We ran scalar-relativistic r2SCAN on an isolated neutral Li–Os atom pair (lowest state found, E(AB) − E(A) − E(B)) (remark: not checked against measurements; lacks spin-orbit coupling, which matters here) and found that its interaction energy (0.7 Å apart) is 121.4 eV, its interaction energy (0.8 Å apart) is 72.98 eV, its interaction energy (0.9 Å apart) is 44.26 eV, its interaction energy (1 Å apart) is 27.03 eV, its interaction energy (1.1 Å apart) is 16.75 eV and its interaction energy (1.2 Å apart) is 10.69 eV.

We ran scalar-relativistic ωB97M-V on an isolated neutral Au–Bi atom pair (lowest state found, E(AB) − E(A) − E(B)) (remark: not checked against measurements) and found that its interaction energy (0.45 Å apart) is 8436.3 eV, its interaction energy (0.5 Å apart) is 5897.3 eV, its interaction energy (0.6 Å apart) is 3139.2 eV, its interaction energy (0.7 Å apart) is 1794.1 eV, its interaction energy (0.8 Å apart) is 1064.6 eV and its interaction energy (0.9 Å apart) is 653.0 eV.

We ran scalar-relativistic MP2 on an isolated neutral H–Ba atom pair (lowest state found, E(AB) − E(A) − E(B)) (remark: not checked against measurements; less sure, as one determinant describes the pair poorly) and found that its interaction energy (0.15 Å apart) is 1921.3 eV, its interaction energy (0.25 Å apart) is 746.8 eV and its interaction energy (0.3 Å apart) is 503.6 eV.

When a system of two uncharged W atoms in free space (lowest state found, E(AB) − E(A) − E(B)) is calculated with scalar-relativistic ωB97M-V (remark: not checked against measurements; lacks spin-orbit coupling, which matters here), the interaction energy (1.8 Å apart) is -0.972 eV and the interaction energy (2 Å apart) is -2.842 eV.

When an isolated neutral Sn–Ta atom pair (lowest state found, E(AB) − E(A) − E(B)) is calculated with scalar-relativistic ωB97M-V (remark: not checked against measurements; lacks spin-orbit coupling, which matters here), the interaction energy (1.1 Å apart) is 180.7 eV, the interaction energy (1.2 Å apart) is 119.1 eV, the interaction energy (1.3 Å apart) is 78.57 eV, the interaction energy (1.4 Å apart) is 51.95 eV, the interaction energy (1.5 Å apart) is 34.39 eV and the interaction energy (1.6 Å apart) is 22.61 eV.

We ran scalar-relativistic Hartree-Fock on an isolated neutral Mg–V atom pair (lowest state found, E(AB) − E(A) − E(B)) (remark: not checked against measurements) and found that its interaction energy (0.15 Å apart) is 9682.7 eV, its interaction energy (0.2 Å apart) is 5530.4 eV, its interaction energy (0.25 Å apart) is 3476.4 eV, its interaction energy (0.3 Å apart) is 2364.7 eV, its interaction energy (0.35 Å apart) is 1663.7 eV and its interaction energy (0.4 Å apart) is 1159.0 eV.

We ran scalar-relativistic LDA on an isolated neutral Sr–Tc atom pair (lowest state found, E(AB) − E(A) − E(B)) (remark: not checked against measurements) and found that its interaction energy (1.3 Å apart) is 45.50 eV, its interaction energy (1.4 Å apart) is 27.49 eV, its interaction energy (1.5 Å apart) is 15.95 eV, its interaction energy (1.6 Å apart) is 8.644 eV, its interaction energy (1.8 Å apart) is 1.499 eV and its interaction energy (2 Å apart) is -0.963 eV.

When an isolated neutral Re–Bi atom pair (lowest state found, E(AB) − E(A) − E(B)) is calculated with scalar-relativistic MP2 (remark: not checked against measurements; lacks spin-orbit coupling, which matters here), the interaction energy (2 Å apart) is 3.167 eV, the interaction energy (2.2 Å apart) is -0.195 eV and the interaction energy (2.4 Å apart) is -0.535 eV.

When an isolated neutral V–Mn atom pair (lowest state found, E(AB) − E(A) − E(B)) is calculated with scalar-relativistic Hartree-Fock (remark: not checked against measurements), the interaction energy (0.2 Å apart) is 10708.2 eV, the interaction energy (0.25 Å apart) is 6566.5 eV, the interaction energy (0.3 Å apart) is 4199.6 eV, the interaction energy (0.35 Å apart) is 2816.4 eV, the interaction energy (0.4 Å apart) is 1978.8 eV and the interaction energy (0.45 Å apart) is 1445.7 eV.

We ran scalar-relativistic MP2 on an isolated neutral Nb–Hg atom pair (lowest state found, E(AB) − E(A) − E(B)) (remark: not checked against measurements) and found that its interaction energy (0.35 Å apart) is 10982.5 eV, its interaction energy (0.9 Å apart) is 436.1 eV, its interaction energy (1 Å apart) is 270.5 eV, its interaction energy (1.1 Å apart) is 172.3 eV, its interaction energy (1.2 Å apart) is 112.0 eV and its interaction energy (1.3 Å apart) is 73.96 eV.

We ran scalar-relativistic r2SCAN on an isolated neutral Ag–Ir atom pair (lowest state found, E(AB) − E(A) − E(B)) (remark: not checked against measurements; lacks spin-orbit coupling, which matters here) and found that its interaction energy (1.8 Å apart) is 5.982 eV, its interaction energy (2 Å apart) is 0.781 eV, its interaction energy (2.2 Å apart) is -1.301 eV and its interaction energy (2.4 Å apart) is -1.964 eV.

We ran scalar-relativistic ωB97M-V on an isolated neutral F–As atom pair (lowest state found, E(AB) − E(A) − E(B)) (remark: not checked against measurements) and found that its interaction energy (1 Å apart) is 37.86 eV, its interaction energy (1.1 Å apart) is 19.28 eV, its interaction energy (1.2 Å apart) is 8.504 eV, its interaction energy (1.3 Å apart) is 2.329 eV, its interaction energy (1.4 Å apart) is -1.137 eV and its interaction energy (1.5 Å apart) is -2.999 eV.

When an isolated neutral Na–Ag atom pair (lowest state found, E(AB) − E(A) − E(B)) is calculated with scalar-relativistic CCSD(T) (remark: not checked against measurements), the interaction energy (1.8 Å apart) is 1.617 eV, the interaction energy (2 Å apart) is -0.223 eV and the interaction energy (2.2 Å apart) is -1.090 eV.

When an isolated neutral Cr–In atom pair (lowest state found, E(AB) − E(A) − E(B)) is calculated with scalar-relativistic r2SCAN (remark: not checked against measurements), the interaction energy (1.2 Å apart) is 68.36 eV, the interaction energy (1.3 Å apart) is 45.38 eV, the interaction energy (1.4 Å apart) is 30.13 eV, the interaction energy (1.5 Å apart) is 20.10 eV, the interaction energy (1.6 Å apart) is 13.40 eV and the interaction energy (1.8 Å apart) is 5.571 eV.

When an isolated neutral He–Ne atom pair (lowest state found, E(AB) − E(A) − E(B)) is calculated with scalar-relativistic ωB97M-V (remark: the same calculation in r2SCAN missed its lab check on noble gases' repulsion below 80 eV), the interaction energy (0.25 Å apart) is 328.8 eV, the interaction energy (0.3 Å apart) is 217.7 eV, the interaction energy (0.35 Å apart) is 150.6 eV, the interaction energy (0.4 Å apart) is 108.6 eV, the interaction energy (0.45 Å apart) is 81.75 eV and the interaction energy (0.5 Å apart) is 64.11 eV.

We ran scalar-relativistic ωB97M-V on an isolated neutral Cr–Hg atom pair (lowest state found, E(AB) − E(A) − E(B)) (remark: not checked against measurements) and found that its interaction energy (0.7 Å apart) is 756.4 eV, its interaction energy (0.8 Å apart) is 443.0 eV, its interaction energy (0.9 Å apart) is 271.3 eV, its interaction energy (1 Å apart) is 171.9 eV, its interaction energy (1.1 Å apart) is 112.0 eV and its interaction energy (1.2 Å apart) is 75.09 eV.

When an isolated pair of neutral Ca and Fe atoms (lowest electronic state found, relative to the separate atoms) is calculated with scalar-relativistic LDA (remark: not checked against measurements), the interaction energy (1.8 Å apart) is -1.207 eV, the interaction energy (2 Å apart) is -1.628 eV and the interaction energy (2.2 Å apart) is -1.653 eV.

We ran scalar-relativistic Hartree-Fock on an isolated neutral Ne–Cl atom pair (lowest state found, E(AB) − E(A) − E(B)) (remark: not checked against measurements) and found that its interaction energy (0.125 Å apart) is 8782.7 eV, its interaction energy (0.15 Å apart) is 6478.1 eV, its interaction energy (0.2 Å apart) is 3819.5 eV, its interaction energy (0.25 Å apart) is 2403.3 eV, its interaction energy (0.3 Å apart) is 1597.8 eV and its interaction energy (0.35 Å apart) is 1119.6 eV.

We ran scalar-relativistic Hartree-Fock on an isolated neutral K–Ge atom pair (lowest state found, E(AB) − E(A) − E(B)) (remark: not checked against measurements) and found that its interaction energy (0.2 Å apart) is 11252.2 eV, its interaction energy (0.25 Å apart) is 6873.2 eV, its interaction energy (0.3 Å apart) is 4443.7 eV, its interaction energy (0.35 Å apart) is 3033.6 eV, its interaction energy (0.4 Å apart) is 2172.0 eV and its interaction energy (0.45 Å apart) is 1599.9 eV.

When an isolated neutral Li–W atom pair (lowest state found, E(AB) − E(A) − E(B)) is calculated with scalar-relativistic Hartree-Fock (remark: not checked against measurements), the interaction energy (0.125 Å apart) is 9300.2 eV, the interaction energy (0.15 Å apart) is 6632.2 eV, the interaction energy (0.2 Å apart) is 3663.5 eV, the interaction energy (0.25 Å apart) is 2220.1 eV, the interaction energy (0.3 Å apart) is 1448.8 eV and the interaction energy (0.35 Å apart) is 992.7 eV.

When an isolated neutral F–Ge atom pair (lowest state found, E(AB) − E(A) − E(B)) is calculated with scalar-relativistic LDA (remark: not checked against measurements), the interaction energy (0.15 Å apart) is 9661.5 eV, the interaction energy (0.2 Å apart) is 5520.1 eV, the interaction energy (0.25 Å apart) is 3515.8 eV, the interaction energy (0.3 Å apart) is 2340.5 eV, the interaction energy (0.35 Å apart) is 1577.7 eV and the interaction energy (0.4 Å apart) is 1093.0 eV.

We ran scalar-relativistic LDA on a system of two uncharged Li atoms in free space (lowest state found, E(AB) − E(A) − E(B)) (remark: not checked against measurements) and found that its interaction energy (1.2 Å apart) is 3.690 eV, its interaction energy (1.3 Å apart) is 2.856 eV, its interaction energy (1.4 Å apart) is 2.149 eV, its interaction energy (1.5 Å apart) is 1.534 eV, its interaction energy (1.6 Å apart) is 1.000 eV and its interaction energy (1.8 Å apart) is 0.161 eV.

We ran scalar-relativistic Hartree-Fock on a system of two uncharged Ag atoms in free space (lowest state found, E(AB) − E(A) − E(B)) (remark: not checked against measurements) and found that its interaction energy (2.4 Å apart) is -0.146 eV.

We ran scalar-relativistic r2SCAN on an isolated pair of neutral Ga and Te atoms (lowest electronic state found, relative to the separate atoms) (remark: not checked against measurements) and found that its interaction energy (0.8 Å apart) is 468.0 eV, its interaction energy (0.9 Å apart) is 284.5 eV, its interaction energy (1 Å apart) is 174.5 eV, its interaction energy (1.1 Å apart) is 109.1 eV, its interaction energy (1.2 Å apart) is 69.48 eV and its interaction energy (1.3 Å apart) is 44.62 eV.

When an isolated neutral O–Cd atom pair (lowest state found, E(AB) − E(A) − E(B)) is calculated with scalar-relativistic Hartree-Fock (remark: not checked against measurements), the interaction energy (1.8 Å apart) is 0.778 eV and the interaction energy (2 Å apart) is 0.039 eV.

When an isolated neutral Ni–Hf atom pair (lowest state found, E(AB) − E(A) − E(B)) is calculated with scalar-relativistic CCSD(T) (remark: not checked against measurements; lacks spin-orbit coupling, which matters here), the interaction energy (1.8 Å apart) is -1.139 eV.

When an isolated pair of neutral C and Sb atoms (lowest electronic state found, relative to the separate atoms) is calculated with scalar-relativistic MP2 (remark: not checked against measurements), the interaction energy (1.8 Å apart) is -2.404 eV.

When an isolated neutral Li–Ne atom pair (lowest state found, E(AB) − E(A) − E(B)) is calculated with scalar-relativistic MP2 (remark: not checked against measurements), the interaction energy (1.2 Å apart) is 3.476 eV, the interaction energy (1.3 Å apart) is 2.133 eV, the interaction energy (1.4 Å apart) is 1.338 eV, the interaction energy (1.5 Å apart) is 0.867 eV, the interaction energy (1.6 Å apart) is 0.589 eV and the interaction energy (1.8 Å apart) is 0.327 eV.

When an isolated neutral Ag–Sb atom pair (lowest state found, E(AB) − E(A) − E(B)) is calculated with scalar-relativistic PBE0 (remark: not checked against measurements), the interaction energy (2.4 Å apart) is -1.398 eV.

We ran scalar-relativistic MP2 on an isolated pair of neutral Kr and Zr atoms (lowest electronic state found, relative to the separate atoms) (remark: not checked against measurements) and found that its interaction energy (1.4 Å apart) is 42.57 eV, its interaction energy (1.5 Å apart) is 29.42 eV, its interaction energy (1.6 Å apart) is 20.44 eV, its interaction energy (1.8 Å apart) is 9.869 eV, its interaction energy (2 Å apart) is 4.656 eV and its interaction energy (2.2 Å apart) is 2.300 eV.

We ran scalar-relativistic ωB97M-V on an isolated neutral N–Mg atom pair (lowest state found, E(AB) − E(A) − E(B)) (remark: not checked against measurements) and found that its interaction energy (0.07 Å apart) is 10908.8 eV, its interaction energy (0.1 Å apart) is 6480.9 eV, its interaction energy (0.125 Å apart) is 4549.0 eV, its interaction energy (0.15 Å apart) is 3354.9 eV, its interaction energy (0.2 Å apart) is 2034.2 eV and its interaction energy (0.25 Å apart) is 1340.9 eV.

We ran scalar-relativistic PBE0 on an isolated pair of neutral K and Hf atoms (lowest electronic state found, relative to the separate atoms) (remark: not checked against measurements; lacks spin-orbit coupling, which matters here) and found that its interaction energy (1 Å apart) is 143.9 eV, its interaction energy (1.1 Å apart) is 95.00 eV, its interaction energy (1.2 Å apart) is 63.96 eV, its interaction energy (1.3 Å apart) is 43.80 eV, its interaction energy (1.4 Å apart) is 30.32 eV and its interaction energy (1.5 Å apart) is 20.94 eV.